{"formula": "tetragonal Pd8Ga2P", "sg": "P4/mmm", "xc": "DFT (r2SCAN)", "ε′(633 nm)": -8.1, "ε2 at 633 nm": 30}
{"formula": "monoclinic NiPt5Zn6", "sg": "P2/m", "xc": "DFT (r2SCAN)", "formation energy from the elements [eV/atom]": -0.56}
{"formula": "Cs2TlSb", "sg": "Imm2", "xc": "hybrid DFT (HSE06)", "calculated electronic band gap [eV]": 0.43}
{"formula": "trigonal NaCaLaH6", "sg": "P3", "xc": "r2SCAN+SOC", "band gap Eg including spin-orbit coupling (r2SCAN) [eV]": 3.49}